DFT results

According to DFT-r2SCAN, Cr4MnNiSe8 [F-43m, cubic] (remark: doubtful) has a largest spin moment on one atom of 4.256 μB.

At the DFT-HSE06 level, Bi3In4Sb [I4mm, tetragonal] shows a theoretical band gap of 0.00 eV.

At the rMS-RPBEl level, Al2In2Sb5Tl [Imm2, orthorhombic] (pressure: 3 GPa) shows a volume of 31.7 Å³/atom.

At the PET-OMat-S (machine-learned potential) level, Ga5InN5Sb [P3m1, trigonal] shows a formation energy of -0.22 eV/atom.

At the SOGGA level, Sc2V2O7 [C2/m] shows a formation energy of -2.93 eV/atom.

According to HSE06+D3(BJ), ordered Al0.5Ga0.5Se [Cm, monoclinic] has a bulk modulus of 33 GPa.

At the DFT (LDA) level, CuLaZn2 [F-43m, cubic] shows a volume of 18.0 Å³/atom.

According to DFT-PBEsol, MoTa3W2 [P4/mmm, tetragonal] has a theoretical band gap of 0.00 eV.

At the DFT-r2SCAN level, Bi2Mg2Sr [P-3m1, trigonal] shows a density of 5.734 g/cm³, a mean distance to the nearest neighbour of 3.042 Å, a lattice constant a of 4.814 Å, a lattice constant c of 7.995 Å and a mean distance from the Mg site to its 4 nearest neighbours of 2.947 Å.

According to HSE06+D3(BJ), SbO2At [Cmcm] (+2% biaxial strain in the (001) plane, other dimensions held) (remark: doubtful) has a density of states within about 0.2 eV of the Fermi level of 0.189 states/eV per atom.

At the PET-OMAD-S (machine-learned potential) level, ordered In0.5Ga0.5P0.5As0.5 [P3m1, trigonal] (-0.8% isotropic strain within the (10-10) plane) (remark: without LO-TO splitting) shows a highest zone-center phonon frequency of 353 cm-1.

At the DFT-HSE06 level, Au9NiPt2 [C2/m, monoclinic] (+3% isotropic strain within the (001) plane) shows a theoretical band gap of 0.00 eV.

At the DFT-r2SCAN level, NbIrGa [P-62m] shows a theoretical band gap of 0.00 eV.

At the DFT-r2SCAN level, ordered Mg0.25Zn0.75S [P-4m2, tetragonal] shows a formation energy of -1.16 eV/atom.

At the MACE-MPA-0 (machine-learned potential) level, Ir2MnSc2Sn [P-3m1, trigonal] shows a lowest optical phonon at the zone centre (negative if imaginary) of 78.20 cm⁻¹.

According to HSEsol, Ba2V3O9 [P21] has a largest spin moment on one atom of 0.771 μB.